Calculations on cubic AlP with r2SCAN meta-GGA yield a lattice constant a of 5.479 Å, a ρ of 2.341 g/cm3, an average nearest-neighbor distance of 2.372 Å and an average bond length from P to its 4 closest atoms of 2.372 Å. Measurements on it find a = 5.45 Å (300 K) and a density of 2.4 g/cm³ (cubic, 300 K). Calculations on Cs2SeF2Cl4 (space group I4/mmm) with r2SCAN meta-GGA yield a lattice constant a of 7.124 Å, a lattice constant c of 10.30 Å, a ρ of 3.331 g/cm3, an average nearest-neighbor distance of 2.522 Å, a minimum first-shell distance around Se of 1.916 Å and a distance from selenium to the furthest atom in its first coordination sphere of 1.916 Å. Calculations on In2AlN3 (space group P-3m1) (biaxially strained by +1.6% in the (0001) plane) with r2SCAN meta-GGA yield a lattice constant a of 3.201 Å, a lattice constant c of 7.755 Å, a ρ of 7.208 g/cm3, an average nearest-neighbor distance of 2.224 Å, a minimum first-shell distance around N of 2.148 Å and a distance from nitrogen to the furthest atom in its first coordination sphere of 2.327 Å. With r2SCAN meta-GGA, we obtain for rhombohedral silver fulminate (AgNCO) (at 8 GPa) a lattice constant a of 13.94 Å, a lattice constant c of 5.735 Å, a ρ of 4.642 g/cm3, an average nearest-neighbor distance of 1.422 Å, a minimum first-shell distance around N of 1.168 Å and a ΔV/V of -18.96 %. Experiment gives AgNCO (trigonal, R-3) at ambient pressure a = 15.427, c = 5.726 Å (single crystal, X-ray diffraction) and a density of 3.796 g/cm³ (single crystal, X-ray density, X-ray diffraction). Calculations on LiZrPtGa (space group F-43m) with r2SCAN meta-GGA yield a lattice constant a of 6.310 Å, a ρ of 9.598 g/cm3, an average nearest-neighbor distance of 2.732 Å and an average bond length from Pt to its 8 closest atoms of 2.732 Å. With r2SCAN meta-GGA, we obtain for Ge3Sn6C (space group R3m) (at 3 GPa) a lattice constant a of 4.175 Å, a lattice constant c of 52.06 Å, a ρ of 5.971 g/cm3, an average nearest-neighbor distance of 2.470 Å, a minimum first-shell distance around C of 2.169 Å and a distance from carbon to the furthest atom in its first coordination sphere of 2.169 Å. With HSE06 hybrid DFT, we obtain for Mg3VO4 (space group Cmmm) (remark: not the ground state) a lattice constant a of 5.986 Å, a length of lattice vector b of 8.466 Å, a lattice constant c of 3.003 Å, a ρ of 4.099 g/cm3, an average nearest-neighbor distance of 2.103 Å and an average bond length from Mg to its 6 closest atoms of 2.110 Å. With r2SCAN meta-GGA, we obtain for InAl2PSb2 (space group Cm) (remark: doubtful: a label or description may not fit the structure that was computed) a lattice constant a of 7.414 Å and a length of lattice vector b of 4.283 Å.